DFT results

With r²SCAN+rVV10 shifted to the HSE06 gap, we obtain for caesium tetraiodomercurate (P21/m) an onset of direct absorption at 1 per μm of 2.85 eV, a calculated onset above band gap of 0.02 eV, an onset of direct absorption at 10 per μm of 3.35 eV, a direct absorption at 589 nm of 0.00 per μm and an efficiency of an ideal solar cell 0.5 μm thick by direct absorption of 6.3 %.
With r²SCAN shifted to the HSE06 gap, we obtain for Cs3TiOF5 (I4mm) an onset of direct absorption at 1 per μm of 6.24 eV, a calculated onset above band gap of 0.08 eV, an onset of direct absorption at 10 per μm of 6.97 eV, a direct absorption at 589 nm of 0.00 per μm and an efficiency of an ideal solar cell 0.5 μm thick by direct absorption of 0.0 %.
With r²SCAN+rVV10 shifted to the HSE06 gap, we obtain for C16H14ClNO (P21) an onset of direct absorption at 1 per μm of 5.06 eV, a calculated onset above band gap of 0.06 eV, an onset of direct absorption at 10 per μm of 5.08 eV, a direct absorption at 589 nm of 0.00 per μm and an efficiency of an ideal solar cell 0.5 μm thick by direct absorption of 0.0 %.
With r²SCAN+rVV10 shifted to the HSE06 gap, we obtain for Na3CeY2Se6 (C2/m) an onset of direct absorption at 1 per μm of 3.17 eV, a calculated onset above band gap of 0.43 eV, an onset of direct absorption at 10 per μm of 5.23 eV, a direct absorption at 589 nm of 0.00 per μm and an efficiency of an ideal solar cell 0.5 μm thick by direct absorption of 1.8 %.
Calculations on SrCaPb2Cl8 (P2/m) with r²SCAN+rVV10 shifted to the HSE06 gap yield an onset of direct absorption at 1 per μm of 5.00 eV, a calculated onset above band gap of 0.50 eV, an onset of direct absorption at 10 per μm of 5.46 eV, a direct absorption at 589 nm of 0.00 per μm and an efficiency of an ideal solar cell 0.5 μm thick by direct absorption of 0.0 %.
With r²SCAN+rVV10 shifted to the HSE06 gap, we obtain for K2SrHgCl6 (R3) an onset of direct absorption at 1 per μm of 4.53 eV, a calculated onset above band gap of 0.26 eV, an onset of direct absorption at 10 per μm of 5.03 eV, a direct absorption at 589 nm of 0.00 per μm and an efficiency of an ideal solar cell 0.5 μm thick by direct absorption of 0.0 %.
With r²SCAN shifted to the HSE06 gap, we obtain for CsKLiH3 (P21/m) an onset of direct absorption at 1 per μm of 4.03 eV, a calculated onset above band gap of 0.13 eV, an onset of direct absorption at 10 per μm of 4.40 eV, a direct absorption at 589 nm of 0.00 per μm and an efficiency of an ideal solar cell 0.5 μm thick by direct absorption of 0.0 %.
Calculations on Ba3Mn2PtO9 (R-3m) with r²SCAN+U shifted to the HSE06 gap yield an onset of direct absorption at 1 per μm of 3.18 eV, a calculated onset above band gap of 0.06 eV, an onset of direct absorption at 10 per μm of 3.32 eV, a direct absorption at 589 nm of 0.00 per μm and an efficiency of an ideal solar cell 0.5 μm thick by direct absorption of 2.8 %.
With r²SCAN shifted to the HSE06 gap, we obtain for dizinc titanate (Imma) an onset of direct absorption at 1 per μm of 3.87 eV, a calculated onset above band gap of 0.71 eV, an onset of direct absorption at 10 per μm of 4.22 eV, a direct absorption at 589 nm of 0.00 per μm and an efficiency of an ideal solar cell 0.5 μm thick by direct absorption of 0.2 %.
Calculations on ordered Rb1.5Na0.5MgBr4 (P-3m1) with r²SCAN+rVV10 shifted to the HSE06 gap yield an onset of direct absorption at 1 per μm of 5.40 eV, a calculated onset above band gap of 0.09 eV, an onset of direct absorption at 10 per μm of 6.36 eV, a direct absorption at 589 nm of 0.00 per μm and an efficiency of an ideal solar cell 0.5 μm thick by direct absorption of 0.0 %.
Calculations on Na3TmBr6 (C2) with r²SCAN+rVV10 shifted to the HSE06 gap (remark: 4f levels left out) yield an onset of direct absorption at 1 per μm of 6.00 eV, a calculated onset above band gap of 0.19 eV, an onset of direct absorption at 10 per μm of 6.17 eV, a direct absorption at 589 nm of 0.00 per μm and an efficiency of an ideal solar cell 0.5 μm thick by direct absorption of 0.0 %.
With r²SCAN+rVV10 shifted to the HSE06 gap, we obtain for C16H12Br2CuN2O2 (P-1) an onset of direct absorption at 1 per μm of 3.22 eV, a calculated onset above band gap of 0.44 eV, an onset of direct absorption at 10 per μm of 3.59 eV, a direct absorption at 589 nm of 0.00 per μm and an efficiency of an ideal solar cell 0.5 μm thick by direct absorption of 3.3 %.